First-principles data

r²SCAN+SOC predicts that the (101) surface of MoSi2-type Au2Al (I4/mmm) (15.6 Å film) has a density of states within about 0.2 eV of the Fermi energy of 0.228 states/eV per atom.
MACE-MPA-0 (machine-learned potential) gives CoAl12 (Im-3) (remark: without LO-TO splitting) a highest phonon wavenumber at q = 0 (without LO–TO splitting) of 321 cm^-1.
OFR2 gives neutral V_{Mg} in Mg2Ni3Si (R-3m) (24-atom cell, from the pure elements) (remark: doubtful: it includes the strain energy of another functional's geometry) an E_form of 2.04 eV.
DFT-r2SCAN gives the ordered ScP0.5As0.5 (11-20) surface (R-3m) (3.8 Å film) an E_vac − E_VBM of 4.91 eV.
vdW-DF gives neutral Cu_{Ti} in TiPtAuCu (I-4m2) (32-atom cell, from the pure elements) (remark: doubtful: it includes the strain energy of another functional's geometry) an E_form of 0.73 eV.
DFT-r2SCAN predicts that Fe_{Ru} (site 5 of 7) in Ru7Co5 (P3m1) (4.76% Fe) (remark: not the ground state) has a cell parameter a of 2.645 Å, a c of 24.77 Å, a mean distance between the dopant and its 12 nearest neighbours of 2.609 Å and a per-atom volume change ΔV/V0 of -0.420 %.
DFT-r2SCAN gives Ir2CoAl4 (R-3m) a density of states within about 0.4 eV of the Fermi energy of 0.501 states/eV per atom.
SG4 gives P_{S} in CdZnSSe (P-4m2) (1 in 8) a substitutional energy of 2.17 eV.
DFT-r2SCAN gives the Tl2Se5 (110) surface (C2/m) (12.3 Å film) (remark: doubtful: this method may have relaxed the cell to another structure than the given one) a calculated minimum direct band gap of 0.969 eV.
DFT-PBEsol predicts that the PdSe (11-20) surface (R3m) (10.6 Å film) has a work function φ of 5.18 eV.
DFT (LDA) gives Cs2NaTiBr6 (Fm-3m) (remark: doubtful: it includes the strain energy of another functional's geometry) a formation energy per atom of -1.98 eV/atom.
DFT (LDA) gives Pt_{Ir} in Mg4IrZn (I4/mcm) (1 in 8) a density of states within about 0.4 eV of the Fermi energy of 0.408 states/eV per atom.
DFT-PBEsol gives a neutral Pd vacancy (11-fold site) in SrPd6Si4 (P-6m2) (33-atom cell) a density of states within about 0.4 eV of the Fermi energy of 0.389 states/eV per atom.
DFT-PBEsol predicts that CaZrAs2O8 (C2/m) has a bulk modulus B0 of 56 GPa.
DFT-r2SCAN gives Hf2TaRh3Zn6 (Cmm2) a density of states within about 0.4 eV of the Fermi energy of 0.486 states/eV per atom, a Voigt–Reuss–Hill shear modulus of 57.94 GPa, a Young's modulus E in the Hill approximation of 152.7 GPa, an energy of mixing ΔE_mix (reference states: TaRhZn2 and HfRhZn2, both in space group P4mm) of 9.799 meV atom⁻¹, a Poisson's ratio (Voigt–Reuss–Hill average) of 0.318 and a speed of sound (longitudinal, polycrystalline) of 4.411 km/s.
DFT-PBEsol predicts that the (001) surface of Pt2NiCu3 (I41/amd) (11.0 Å film) has an E_surf of 2.05 J m-2.
PBEsol+DMFT predicts that La2Cu2O5 (Pbam) has a largest lasting magnetic moment of any d shell in the paramagnetic regime of 0.778 μB and a highest instantaneous on-site magnetic moment of the d electrons of 0.921 μB.
DFT-r2SCAN gives the UAl3 (111) surface (Pm-3m) (12.2 Å film) (remark: not the ground state; doubtful) a work function φ of 3.52 eV.
DFT-r2SCAN predicts that a neutral Au-on-In antisite in AuCu4In (F-43m) (24-atom cell) has a density of states within about 0.4 eV of the Fermi energy of 0.320 states/eV per atom.
DFT-r2SCAN predicts that AuCNS (C2/c) (remark: doubtful) has a conduction-band effective mass of 0.48 mₑ.
PET-OMat-S (machine-learned potential) predicts that Ag7Au2Cu (Pm) has a bulk modulus B0 of 97 GPa.
DFT-PBEsol predicts that Sc substituting for Zr in ZrFe2 (I41/amd) (under -1.5% of biaxial strain in the (001) plane, 1 in 8) has a cell parameter a of 4.818 Å, a c of 7.016 Å, a mean distance between the dopant and its 16 nearest neighbours of 2.878 Å and a per-atom volume change ΔV/V0 of -0.257 %.
DFT-r2SCAN gives Ca4Ag4BiSb3 (Pm) a ρ of 6.362 g/cm^3, an avg. NN distance rNN of 2.982 Å, a cell parameter a of 7.746 Å, a cell length b of 4.607 Å, a c of 8.528 Å and an angle between the a and c axes of the conventional cell of 90.19 degrees.
HISS gives the (110) surface of CsPSSe2 (Immm) (22.7 Å film) an E_vac − E_CBM of 2.92 eV.
DFT-r2SCAN gives Er incorporated on the Sn sublattice in rhombohedral CdSnO$_3$ (1 in 8) a cell spin magnetic moment of 4 μB and a largest local magnetic moment (spin contribution) of 3.268 μB.
DFT-r2SCAN predicts that neutral Cd_{i} in ordered CdS0.875Se0.125 (R3m) (48-atom cell) has a largest host-atom relaxation distance of 0.451 Å.
DFT-r2SCAN predicts that AsNO (Cc) has a bulk modulus B0 of 45 GPa.
HSE12s gives neutral V_{Te} (site 2 of 2) in Cd3Zn3S4Te2 (P3m1) (36-atom cell) a calculated largest eigenvalue gap in the neighborhood of the Fermi level of 1.384 eV and a calculated electronic gap between occupied and empty levels of 1.384 eV.
optB86b-vdW gives PtTe5 (Cmmm) (remark: doubtful: it includes the strain energy of another functional's geometry) a formation energy per atom of -0.11 eV/atom.
DFT-HSE06 gives P substituting for Te (site 2 of 2) in Sn6S2SeTe3 (C2/m) (1 in 9) a calculated electronic gap between occupied and empty levels of 0.000 eV.
vdW-DF2 gives a sheet of PbZnSe2 (P63mc) (3 layers) (remark: doubtful: the k-mesh, or the interpolation on it, may be too coarse) a work function φ of 2.59 eV.
HSEsol gives P_{Si} (site 6 of 9) in Sn2Si9C (P3m1) (1 in 27) a density of states within about 0.4 eV of the Fermi energy of 0.177 states/eV per atom.